{"formula": "AlSeI", "sg": "Pnma", "case": "beryllium atom occupying an aluminum lattice site", "xc": "r2SCAN+rVV10", "acceptor emission bandwidth at RT [eV]": 0.37}
{"formula": "Li3CuS2", "sg": "I-42d", "case": "Ni on Cu's site", "xc": "the study of a defect (r2SCAN, along one configuration coordinate)", "acceptor emission bandwidth at RT [eV]": 0.33, "HR factor of the defect": 5.6}
{"formula": "Li₅CuS₃", "sg": "I4̄m2", "case": "nickel atom occupying a copper lattice site", "xc": "the study of a defect (r2SCAN, along one configuration coordinate)", "acceptor emission bandwidth at RT [eV]": 0.36, "HR factor of the defect": 6.9}
{"formula": "RbGaSi₂S₆", "sg": "P1", "case": "phosphorus atom occupying a sulfur lattice site", "xc": "r²SCAN", "acceptor emission bandwidth at RT [eV]": 0.43}